rev-vdW-DF2 gives Ti(N(CH3)2)2Cp adsorbed on Si/Ti-terminated C54-TiSi2(131) (axes a < b < c) a longest C–N bond in the adsorbed species of 1.49 angstrom, a longest Ti–C bond in the adsorbed species of 2.44 angstrom and a longest C-C bond length in the adsorbate of 1.42 angstrom.
RPBE//rev-vdW-DF2 predicts that the reaction HCOOH* → HCO* + OH* on Ru(0001) precovered with 5.9 Cl per nm² (1.02 nm² cell) (remark: the barrier may be too high, as the path starts above the reactants' lowest state) has an E_a from the adsorbed reactant of 1.22 eV, a reverse reaction barrier with respect to separately adsorbed products of 0.80 eV and a change in apparent activation energy relative to the clean surface, both measured from the gas phase of 0.79 eV.
r2SCAN+rVV10 predicts that an adatom of Cl on the S face of free-standing Janus 2H-MoSSe monolayer (remark: not checked against measurements) has a binding energy of the free neutral atom to the sheet (positive if bound) of 0.89 eV.
PBEsol on r2SCAN geometries predicts that dissolved Sc in osmium (Os) (space group P63/mmc, hexagonal) (remark: the same calculation in r2SCAN missed its lab check on differences between solutes) has an equilibrium vacancy-mechanism diffusion activation energy Q, measured from its lowest-energy site of 6.27 eV.
r2SCAN+rVV10 predicts that the band of the C-C stretch of CH3 bonded to C (mixed with the N-C stretch of CH2 bonded to C and N; the lower in wavenumber of 2 such; 2 modes per cell) at the reacting site after the step O-H* + O-Hf(NEtMe)3* → (O)2Hf(NEtMe)2* + HNEtMe (earlier: Hf(NEtMe)4 binds at O-H and loses NEtMe as HNEtMe) on amorphous SiO2 with a surface OH density of 4.1 nm⁻² (A_cell = 1.5 nm²) (remark: not checked against measurements; one small patch, and a learned potential made the glass; the product may have lower forms) has an out-of-plane IR intensity per cell of 42 km/mol.
LAK on r2SCAN geometries gives an In atom (bonded to 6 O; 3.95 Å from the defect) at an O vacancy with one H 2.6 Å away (charge -1; as H on metal; the missing O was bonded to 2 In and 1 Ga; the metals nearest to the vacant site are In at 1.4 Å, In at 1.9 Å, Ga at 2.2 Å, In at 3.4 Å and In at 3.4 Å) in amorphous indium gallium oxide with an atomic In:Ga ratio of 2:1 (remark: such values missed their lab check, which had only other elements; a learned potential made the glass; metals trap two of the electrons, and in HSE06 such forms are almost never as stable as charge +1; the sign means little, as η is near 1) a nuclear quadrupole interaction constant C_Q(¹¹⁵In) of 182 MHz.
DFT (r2SCAN) gives a Ga atom (bonded to 4 O; 3.76 Å from the defect) at an O vacancy (charge 0; the missing O was bonded to 2 In and 2 Zn; nearest metals In at 1.3 Å, Zn at 2.1 Å, In at 2.4 Å, Zn at 3.1 Å and Zn at 3.1 Å) in amorphous indium gallium zinc oxide with an atomic ratio of In:Ga:Zn = 2:1:3 (remark: not checked against measurements; a learned potential made the glass; with the core hole its sign may differ) an initial-state Ga 1s core-level binding energy shift relative to the Ga average in the defect-free film of -0.21 eV and an initial-state contribution to the Ga 1s binding energy shift, referenced to the same atom with no defect present of -0.10 eV.
RPBE on r2SCAN+rVV10 geometries predicts that an orthorhombic (Pca2_1) Hf0.5Zr0.5O2(111) ferroelectric capacitor with Ru(0001) electrodes at zero bias (6 cation planes thick, ordered alloy, hcp Ru strained to fit the film, single domain, polarization counted from cubic fluorite, with Ga in place of all the outermost cations and 1/2 O removed for each outermost cation at its top interface) (remark: not checked against measurements; an interface reacted; such voltages were far off in lab checks, mostly with the wrong sign) has an internal bias voltage at zero displacement field (top minus bottom electron barrier height) of 0.43 V.
r2SCAN on HSE06 geometries predicts that a pair made of a lanthanum substitutional on zirconium and a silicon substitutional on hafnium in HZO (HfZrO4) (space group Pc, monoclinic) (polar orthorhombic phase, Hf and Zr in alternate (001) planes, charge 0, spin 1/2, about C1 symmetry, nucleus: Zr with 7 O at 2.03 to 2.41 Å, 2.05 Å from the atom with the most spin) (remark: a lower, rearranged state exists; the isotropic part lacks core polarization; in a test radical the isotropic part was over 25% off the all-electron value) has a ⁹¹Zr dipolar hyperfine term T (A∥ = a_iso + 2T) of -0.63 MHz.
DFT (r2SCAN) gives H interstitial in amorphous In-Sn-O (In:Sn = 5:1) (average over sites) (remark: a learned potential made the glass; not checked against measurements) a minimum one-hop energy barrier, proton to another O atom, q = +1 of 0.61 eV.
HSE06+D3(BJ) gives the O interstitial near the amorphous HfO2/monolayer MoS2 interface (0.4 Å into the monolayer MoS2 from interface 1, bonded to 3 Hf at charge +1, bonded to 3 Hf at charge -2) (remark: one site in one model; its depth differs with its charge) a M_tot (spin) for charge state -2 of 0.00 Bohr magnetons, a nearest-neighbor distance of the O atom, to Hf, charge state -2 of 2.064 angstrom and an intrinsic atomic orbital (IAO) partial charge of O in charge state -2 of -0.77 e.
PBEsol on HSE06 geometries gives a calcium substitutional on tin in rutile tin dioxide (charge +1, spin 3/2, about Cs symmetry, nucleus: Sn with 6 O at 1.97 to 2.14 Å, 2.14 Å from the atom with the most spin) (remark: the ground state is unsure; not a gapped ground state in this method; the isotropic part lacks core polarization) an a_iso(¹¹⁹Sn) of 59.3 MHz and an A_dip(¹¹⁹Sn) (A∥ = A_iso + 2A_dip) of 1.21 MHz.
PBEsol on rescaled r2SCAN geometries gives a free-standing 1.14 nm thick (001) film of tantalum phosphide (TaP) (space group I41md, tetragonal) (8 atomic layers thick, inequivalent surfaces, Ta-terminated top covered by an ordered oxygen overlayer at 9 atoms nm⁻²) a density of states at the Fermi energy per conductor atom of 0.245 states/(eV atom).
r2SCAN on HSE06 geometries predicts that a pair made of a sulfur substitutional on carbon and a silicon monovacancy in 4H-silicon carbide (4H polytype, charge +1, spin 3/2, on the hexagonal site of Si and the quasi-cubic site of C, about Cs symmetry, nucleus: C with 3 Si at 1.84 to 1.85 Å, with the most spin, mean of 3 alike) (remark: a state with opposed spins is lower; the ground state is unsure; in a test radical the isotropic part was over 25% off the all-electron value) has a ¹³C Fermi contact term a of 52.0 MHz and a dipolar ¹³C hyperfine coupling constant T (A∥ = a_iso + 2T) of 21.6 MHz.
r2SCAN+rVV10 predicts that a wurtzite Al0.75Y0.25N(0001) film sandwiched between N-terminated HfN(111) electrodes under short-circuit conditions (8-cation-layer film, minority cations ordered in zigzag chains, NaCl-type HfN electrodes strained to the film's lattice, monodomain, sharp interfaces) (remark: not checked against measurements; an electrode reconstructed) has a P_⊥ (E = 0, mid-film structure, vs. layered hexagonal) of 112.2 μC/cm², a D (mid-film) of 110.0 μC/cm² and an out-of-plane lattice strain in the center of the film relative to bulk under the same in-plane strain of -0.3 %.
r2SCAN+rVV10 predicts that the removal of one surface atom as ZnCl2(g) on HCl/a-InGaZnO4 (coverage 12.0 nm⁻², clean starting surface) (A = 1.16 nm² per surface cell) (remark: not checked against measurements; a rebuilt layer, which a real surface needn't reach; an upper bound; one patch of a glass that a learned potential made) has a ΔE_rem (minimum over sites found, any ligands supplied by the surface) of 2.20 eV.